cubic PdSn₂ (space group Fm-3m, no. 225)
functional: PET-OMAD-S (machine-learned potential)
incompressibility: 87 GPa

KNa2VO4 (space group I-42m)
functional: PBEsol
incompressibility: 44 GPa

trigonal ScAl₂Si₂ (space group P-3m1, no. 164)
functional: LDA
incompressibility: 90 GPa

orthorhombic TiPd₃Au₂ (space group Cmmm, no. 65)
functional: PBEsol
incompressibility: 193 GPa

monoclinic La₂YRh₃C₆ (space group C2, no. 5)
functional: SevenNet-l3i5 (machine-learned potential)
incompressibility: 133 GPa

trigonal Lu₃GeS₂ (space group P-3m1, no. 164)
functional: PET-OMAD-S (machine-learned potential)
incompressibility: 67 GPa

tetragonal In₂AlNP₂ (space group I-4m2, no. 119)
functional: PET-OMAD-S (machine-learned potential)
incompressibility: 88 GPa

trigonal Mg₈Te₇O (space group P3m1, no. 156)
functional: PET-MAD-S 1.6 (machine-learned potential)
incompressibility: 40 GPa